{"formula": "(110) rock-salt silver monochloride surface", "sg": "Fm3̄m, cubic", "case": "3.9 Å thick layer", "xc": "DFT-r2SCAN", "electron affinity [eV]": 4.09, "observed": "AgCl (Fm-3m): electron affinity = 3 eV"}
{"formula": "WMoS₂Se₂", "case": "atomically thin sheet", "xc": "r2SCAN+rVV10", "remark": "doubtful", "electron affinity [eV]": 4.47}
{"formula": "1T-SnSSe", "case": "atomically thin sheet, number of layers: 2", "xc": "vdW-DF2", "remark": "doubtful", "electron affinity [eV]": 5.68}
{"formula": "(100) Ga₃Al₂As₅ surface", "sg": "Imm2, orthorhombic", "case": "8.1 Å thick layer", "xc": "DFT (LDA)", "electron affinity [eV]": 4.09}
{"formula": "In₃GaSe₃S", "case": "atomically thin sheet", "xc": "revTPSS", "remark": "doubtful", "electron affinity [eV]": 4.42}
{"formula": "(111) cubic plumbous fluoride surface", "case": "6.9 Å thick layer", "xc": "HSE06@PBE", "electron affinity [eV]": 1.96}
{"formula": "HfZrO4", "sg": "C2/m", "case": "sheet, 1 layer", "xc": "rVV10", "electron affinity [eV]": 3.52}
{"formula": "(100) In₂AlP₂Sb surface", "sg": "Imm2, orthorhombic", "case": "8.4 Å thick layer", "xc": "DFT-PBEsol", "electron affinity [eV]": 4.03}
{"formula": "(112̄0) GaAlNAs surface", "sg": "P3m1, trigonal", "case": "7.2 Å thick layer", "xc": "DFT-PBE", "electron affinity [eV]": 4.53}
{"formula": "(100) Al₂SeS surface", "sg": "Pmn2₁, orthorhombic", "case": "9.4 Å thick layer", "xc": "DFT-PBE", "electron affinity [eV]": 4.14}
{"formula": "(112̄0) Zn₂SSe surface", "sg": "R3m, rhombohedral", "case": "3.9 Å thick layer", "xc": "DFT-PBE", "electron affinity [eV]": 3.22}
{"formula": "Bi₂O₂BrCl", "sg": "Imma, orthorhombic", "case": "atomically thin sheet, 1L", "xc": "PBE+D3(BJ)", "electron affinity [eV]": 4.70}